amorphous InGaZnO4 with 6.9 OH per nm², band of the O-H stretch of OH bonded to Ga (one mode per cell) at the reacting site after the step O-H* + AlMe3 → O-AlMe2* + CH4, 1.2 nm² cell; rev-vdW-DF2 (remark: one small patch, and a learned potential made the glass; the product may have lower forms); average length of the stretching bonds: 0.973 Å
low-cristobalite SiO2(101) (single-silanol coverage: 4.9 nm⁻²), band of the antisymmetric C-H stretch of CH3 bonded to O (6 modes per cell) at the reacting site after the step O-H* + Si(nPr)(OMe)3 → O-Si(OMe)3* + C3H8, 1.6 nm² supercell; GGA-PBEsol (remark: the product may have lower forms); average length of the stretching bonds: 1.102 Å
pristine Ir(111), band of the C-H stretch of CH3 bonded to O (the 2nd highest in wavenumber of 3 such; one mode per cell) at the reacting site before the step OMe* + H* → MeOH (earlier: MeOH dissociates at a bond to H), 1.0 nm² supercell; rev-vdW-DF2; average length of the stretching bonds: 1.117 Å
pristine Ru(0001), band of the Ta-Cl stretch of Cl bonded to Ta (one mode per cell) at the reacting site after the step TaCl5 → TaCl4* + Cl*, 1.0 nm² supercell; rev-vdW-DF2 (remark: the product may have lower forms); average length of the stretching bonds: 2.305 Å
otherwise H-covered Si(110), band of the symmetric As-H stretch of AsH2 bonded to Ge (mixed with the Si-H stretch of SiH bonded to three Si; one mode per cell) at the reacting site after the step AsH3(g) → AsH2* + H* (at two bonded surface atoms (bare Ge and bare Ge)), 1.3 nm² cell; r2SCAN+rVV10 (remark: the product may have lower forms); average length of the stretching bonds: 1.521 Å; longitudinal interatomic force constant (Cartesian IFC) of the bond: 16.8 eV/Å²; contribution of the assigned motion to the band: 52 %
β-Si3N4(0001) with 6.0 NH2/nm² and 6.0 NH/nm², band of the Si-N stretch of NH2 bonded to Si (2 modes per cell) at the reacting site before the step N-H* + SiMe2(NMe2)2 → N-SiMe2(NMe2)* + HNMe2, 1.5 nm² supercell; r2SCAN+rVV10; average length of the stretching bonds: 1.728 Å; longitudinal interatomic force constant (Cartesian IFC) of the bond: 20.2 eV/Å²
pristine W(110), band of the W-O stretch of O bonded to C and W (mixed with the symmetric W-C stretch of C bonded to O, Ru and two W; one mode per cell) at the reacting site after the step Ru(dmbd)(CO)3 → Ru(dmbd)(CO)2* + CO* (dmbd = 2,3-dimethylbutadiene), 1.1 nm² supercell; r2SCAN+rVV10 (remark: the product may have lower forms); average length of the stretching bonds: 2.121 Å; longitudinal interatomic force constant (Cartesian IFC) of the bond: 6.3 eV/Å²; contribution of the assigned motion to the band: 52 %
hydroxylated α-Al2O3(0001) with a bridging OH density of 15.3 nm⁻², band of the symmetric C-H stretch of CH3 bonded to C (one mode per cell) at the reacting site after the step O-H* + Si(nPr)Cl3 → O-Si(nPr)Cl2* + HCl, 1.4 nm² supercell; r2SCAN+rVV10 (remark: the product may have lower forms); average length of the stretching bonds: 1.096 Å; longitudinal interatomic force constant (Cartesian IFC) of the bond: 29.1 eV/Å²
hydroxylated monoclinic HfO2(001) slab carrying 7.6 bridging OH groups per square nanometer, band of the antisymmetric Hf-O stretch of O bonded to three Hf (the highest in wavenumber of 3 such; one mode per cell) at the reacting site before the step O-H* + (O)2HfCl2* → (O)3HfCl* + HCl (earlier: HfCl4 binds at O-H and loses Cl as HCl, then the grafted group loses Cl as HCl to another O-H; one surface proton had also moved), 1.1 nm² supercell; rev-vdW-DF2; average length of the stretching bonds: 2.002 Å